Computed values

| Formula | Symmetry | System | Method | Remark | Result |
|---|---|---|---|---|---|
| C11b WSi2 | - | -0.8% biaxial strain in the (001) plane | MACE-MPA-0 (machine-learned potential) | - | strain energy per atom 3.674 meV atom⁻¹; direction-averaged in-plane stress σ_ip (positive for tension) -5.529 GPa |
| Fe3N4 | Fd-3m, No. 227 | - | PBEsol | - | average DOS within approximately ±0.4 eV of the Fermi level 0.697 states/eV per atom; spin polarization P close to the Fermi level -26.09 %; maximum spin magnetic moment on a single atom 1.488 μ_B |
| Ti2Mo2C3Si | P6_3/mmc, No. 194 | -1.6% biaxial strain in the (0001) plane | LDA | - | average DOS within approximately ±0.4 eV of the Fermi level 0.454 states/eV per atom |
| AlBiFe2O6 | R3 | +0.75% uniaxial strain along [0001] | PBEsol | - | average lateral strain -0.198 % |
| Fe3Pt | P-4m2, No. 115 | - | PBEsol | - | theoretical density 12.57 g cm⁻³; average nearest-neighbor distance ⟨d_NN⟩ 2.533 Å; unit cell dimension a 3.678 Å; c 3.542 Å; mean bond length between the Fe site and its 12 nearest neighbours 2.569 Å |
| Si3C2Ge | I-4m2, No. 119 | -3% biaxial strain in the (001) plane | LDA | - | volume 12.5 Å³/atom |
| LaTiO2S | P4/mmm, No. 123 | at 4 GPa | PBE | - | (V − V_0)/V_0 -2.887 % |
| FeBr2 | - | sheet, +2% biaxial strain in its plane | LDA | - | electron work function 5.30 eV |
| Cr2MoO9 | Cmmm, No. 65 | on the lattice of W2MoO9 | PBE | - | average DOS within approximately ±0.4 eV of the Fermi level 0.426 states/eV per atom; spin polarization P close to the Fermi level -27.67 %; maximum spin magnetic moment on a single atom 0.238 μ_B |
| Ge2Sb2Se5 | Cm, No. 8 | - | PBE | - | volume 27.6 Å³/atom |
| FeCo3 | Pmmm, No. 47 | - | WC | - | formation energy from the elements 0.02 eV per atom |
| Cd2HgZnS4 | P3m1, No. 156 | P3m1 order with 30% unlike pairs | PBE | doubtful: it includes the strain energy of another functional's geometry | energy difference ΔE with respect to the P3m1 arrangement having 40% dissimilar-atom pairs -0.700 meV atom⁻¹ |